First-principles data

| formula | symmetry | case | functional | remark | result |
|---|---|---|---|---|---|
| HgCdTe2 | P63mc | - | PBEsol | - | elastic constant C44 11.64 GPa; Poisson's ratio (Hill average) 0.353; longitudinal speed of sound in a polycrystal 2.948 km/s; transverse speed of sound in a polycrystal 1.406 km/s; elastic Debye temperature 144.7 K |
| Au3Pt4Cr | I4/mmm, no. 139 | - | PBEsol | - | formation energy -0.02 eV per atom |
| In3Fe | P4_2/mnm, no. 136 | - | AM05 | doubtful: it includes the strain energy of another functional's geometry | formation energy 0.02 eV per atom |
| Zn2KCsSb2 | P-3m1, no. 164 | - | PBEsol | - | formation energy -0.37 eV per atom |
| Al3GaP2As2 | Amm2, no. 38 | -2.4% biaxial (010) strain at constant perpendicular cell length | PBEsol | - | calculated smallest direct gap 1.079 eV |
| L12 Pd3La | - | - | PBEsol | - | formation energy -0.79 eV per atom |
| Ag3CoSc4 | P4/mmm, no. 123 | uniaxially strained by +2.4% along [001] | PBEsol+DMFT | - | largest lasting moment of a d shell in the paramagnet 0.331 μB; largest instantaneous moment of a d shell 1.458 μB; mass enhancement of the quasiparticles 1.154 |
| C6H4ClN3 | P-1, no. 2 | at 1 GPa | r2SCAN+rVV10 | - | calculated smallest direct gap 2.965 eV |
| ZrSeTe | P2_1/m, no. 11 | - | TM | - | density of states within about 0.4 eV of the Fermi level 0.201 states/eV per atom |
| CuIrSr2 | R3m, no. 160 | - | PET-OMat-S (machine-learned potential) | without LO-TO splitting | highest zone-center phonon 218 cm⁻¹ |
| Ga8TeSe4S3 | P3m1, no. 156 | -2.4% biaxial (0001) strain at constant perpendicular cell length | rev-vdW-DF2 | - | energy relative to the unstrained cell 11.59 meV/atom; mean in-plane stress, positive in tension -3.151 GPa |
| Au9CuAg2 | C2/m, no. 12 | - | MS-B86bl | doubtful | density of states within about 0.4 eV of the Fermi level 0.276 states/eV per atom |
| FePtF6 | P-31c | - | r2SCAN | - | density 6.113 g/cm³; mean distance to the nearest neighbour 1.960 Å; lattice constant a 4.947 Å; lattice constant c 9.355 Å; mean distance from the Fe site to its 6 nearest neighbours 1.951 Å |
| SrGeH6 | R-3m | - | PBEsol | - | elastic constant C33 150.5 GPa; elastic constant C44 9.57 GPa; Poisson's ratio (Hill average) 0.280; longitudinal speed of sound in a polycrystal 4.619 km/s; transverse speed of sound in a polycrystal 2.553 km/s; elastic Debye temperature 393.0 K |
| BiBa2PO2Te3 | Cm, no. 8 | - | r2SCAN | - | formation energy -1.53 eV per atom |
| AlCuIrNb | P4/nmm, no. 129 | - | r2SCAN | - | volume 14.3 Å³ per atom |